Task: estimate the DFT-PBE result for a neutral S vacancy in Cd3SSe2 in P-3m1 (24-atom cell, from the pure elements) (remark: doubtful: it includes the strain energy of another functional's geometry).
Answer: formation energy 1.81 eV

Q: What does WC give for the Vac<sub>O</sub><sup>×</sup> defect (next to 3 Zr) in Zr<sub>3</sub>SiO<sub>8</sub> in Cmmm (24-atom supercell, referenced to the pure elements) (remark: doubtful: it includes the strain energy of another functional's geometry)?
A: The formation energy is 6.45 eV.

Q: What does optB88-vdW give for the Sn<sub>S</sub><sup>×</sup> defect (next to 2 Nb and 1 Sn) in NbSnS<sub>4</sub> in P2/m (24-atom supercell, referenced to the pure elements)?
A: The formation energy is 0.52 eV.

Task: estimate the DFT-PBE result for the H<sub>i</sub><sup>×</sup> defect in Hf<sub>3</sub>ZrO<sub>8</sub> in I-42m (24-atom supercell, referenced to the pure elements).
Answer: formation energy 2.80 eV

Task: estimate the DFT-PBEsol result for the Vac<sub>Ni</sub><sup>×</sup> defect (site 3 of 3) in PtNi<sub>3</sub>Si<sub>4</sub> in Pm (32-atom supercell, referenced to the pure elements) (remark: doubtful: it includes the strain energy of another functional's geometry).
Answer: formation energy 1.94 eV

Task: estimate the PET-OMat-S (machine-learned potential) result for the Vac<sub>Br</sub><sup>×</sup> defect in a sheet of TaAsBr (36-atom supercell, referenced to the pure elements).
Answer: formation energy 2.02 eV

Q: What does DFT (LDA) give for the Vac<sub>Br</sub><sup>×</sup> defect in Hg<sub>3</sub>Te<sub>2</sub>Br<sub>2</sub> in I2<sub>1</sub>3 (28-atom supercell, referenced to the pure elements) (remark: doubtful: it includes the strain energy of another functional's geometry)?
A: The formation energy is 2.28 eV.

Q: What does rev-vdW-DF2 give for a neutral V-on-Mo antisite in MoVS4 in P-6m2 (24-atom cell, from the pure elements)?
A: The formation energy is 0.13 eV.

Q: What does DFT-PBEsol give for the Vac<sub>S</sub><sup>×</sup> defect (next to 1 Ga and 3 Li) in LiGaS<sub>2</sub> in P3m1 (36-atom supercell, referenced to the pure elements)?
A: The formation energy is 1.23 eV.

Q: What does PET-OMat-S (machine-learned potential) give for a neutral Al-on-Ru antisite in RuAl2 in I4/mmm (27-atom cell, Ru-rich)?
A: The formation energy is 3.91 eV.

Q: What does PBE+D3(BJ) give for a neutral As vacancy (site 4 of 5) in Ga4AlAs5 in R3m (40-atom cell, from the pure elements) (remark: doubtful: it includes the strain energy of another functional's geometry)?
A: The formation energy is 3.55 eV.

Q: What does PET-OMat-S+D3(BJ) (machine-learned potential) give for a neutral Se vacancy (site 3 of 3) in MgZn5S3Se3 in P3m1 (36-atom cell, from the pure elements)?
A: The formation energy is 3.50 eV.

Q: What does MACE-MPA-0 (machine-learned potential) give for a neutral Si vacancy (next to 3 C) in Si3C in R-3m (32-atom cell, Si-rich)?
A: The formation energy is 3.28 eV.

Q: What does DFT (LDA) give for the Nb<sub>Ta</sub><sup>×</sup> defect (5-fold site) in TaNbO<sub>5</sub> in Pmm2 (28-atom supercell, referenced to the pure elements) (remark: doubtful: it includes the strain energy of another functional's geometry)?
A: The formation energy is 0.47 eV.

Task: estimate the DFT-PBEsol result for a neutral Pt vacancy (site 1 of 4) in Pt4GeSi3 in Pm (32-atom cell, from the pure elements).
Answer: formation energy 1.80 eV

Task: estimate the DFT-PBEsol result for the Sn<sub>i</sub><sup>×</sup> defect in CdZn<sub>3</sub>Sn<sub>2</sub>O<sub>8</sub> in Imm2 (28-atom supercell, referenced to the pure elements).
Answer: formation energy 3.84 eV

Q: What does DFT (LDA) give for a neutral O vacancy (site 6 of 8) in LiGaMo2O8 in P-1 (24-atom cell, from the pure elements) (remark: doubtful: it includes the strain energy of another functional's geometry)?
A: The formation energy is 5.38 eV.

Q: What does DFT-PBEsol give for the Vac<sub>Si</sub><sup>×</sup> defect (next to 1 Ge and 3 Si) in GeSi<sub>2</sub> in P3m1 (supercell size: 24 atoms, chemical potential limit: Ge-rich)?
A: The formation energy is 3.04 eV.

Q: What does rSCAN give for the Vac<sub>Sn</sub><sup>×</sup> defect in Heusler TiFe<sub>2</sub>Sn (32-atom supercell, referenced to the pure elements) (remark: doubtful: it includes the strain energy of another functional's geometry)?
A: The formation energy is 1.76 eV.

Task: estimate the DFT-r2SCAN result for a neutral C-on-Al antisite in Zr5Al2C3 in C2/m (30-atom cell, from the pure elements) (remark: doubtful: it includes the strain energy of another functional's geometry).
Answer: formation energy 3.02 eV

Q: What does DFT-PBEsol give for a neutral Si vacancy (8-fold site) in C49 TiSi2 in Cmcm (30-atom cell, Ti-rich)?
A: The formation energy is 0.52 eV.

Q: What does PET-OMat-S (machine-learned potential) give for the Vac<sub>Ge</sub><sup>×</sup> defect (site 4 of 4) in Sn<sub>3</sub>Si<sub>5</sub>C<sub>4</sub>Ge<sub>4</sub> in P3m1 (48-atom supercell, referenced to the pure elements)?
A: The formation energy is -1.49 eV.

Task: estimate the DFT-PBEsol result for the Vac<sub>Se</sub><sup>×</sup> defect (site 1 of 3) in a sheet of Mo<sub>4</sub>Se<sub>7</sub>S (36-atom supercell, referenced to the pure elements).
Answer: formation energy 2.60 eV

Q: What does DFT-PBEsol give for the Vac<sub>O</sub><sup>×</sup> defect (4-fold site) in Na<sub>2</sub>SiO<sub>3</sub> in Cmc2<sub>1</sub> (36-atom supercell, referenced to the pure elements)?
A: The formation energy is 5.80 eV.